Computed values

formula & symmetry & system & method & result \\
\hline
ordered Sr$_{0.5}$Ca$_{0.5}$Er$_{3}$Ir$_{7}$Si$_{7}$ & P4mm, tetragonal & - & DFT (r2SCAN) & energy of formation -1.12 eV/atom \\
PdAuBi$_{3}$ & P2$_{1}$/m, monoclinic & - & r2SCAN+rVV10 & net moment 0.00 μB/atom \\
YZr11N16 & Pm & (20-1) surface & DFT (r2SCAN) & surface energy 1.72 J/m2 \\
KScTe$_{2}$ & R$\bar{3}$m, rhombohedral & - & hybrid DFT (HSE06) & calculated least direct gap 2.25 eV; calculated band gap with spin-orbit coupling 1.29 eV \\
Bi$_{14}$RuO$_{24}$ & I$\bar{4}$, tetragonal & - & DFT (r2SCAN) & volume 17.2 Å³/atom \\
(112) Ta$_{2}$Si surface & I4/mcm, tetragonal & - & DFT (r2SCAN) & surface energy 2.66 J/m2 \\
IrOsSbTeSeS & Pc, monoclinic & no spin & r2SCAN+rVV10 & volume 19.2 Å³/atom \\
YScN2 & R-3m & (10-14) surface & DFT (r2SCAN) & surface energy 1.16 J/m2 \\
ZnBr2 & R-3m & - & r2SCAN+rVV10 & shear modulus 13 GPa; Young's modulus 33 GPa \\
SiSe & P2$_{1}$/c, monoclinic & - & HSE06 with spin-orbit coupling & calculated band gap 1.02 eV \\
GeV$_{16}$S$_{24}$ & P$\bar{1}$, triclinic & - & DFT (r2SCAN) & largest atomic moment 1.87 μB; magnetisation 0.00 T \\
CsGa4O(OH)3F8 & Cm & gap: G0W0, wavelength: 589, thickness: 500 & r2SCAN with independent particles and G0W0's gap, at 589 nm & refractive index at 589 nm, if that lies below the direct gap 1.46; birefringence at 589 nm, if that lies below the direct gap 0.016 \\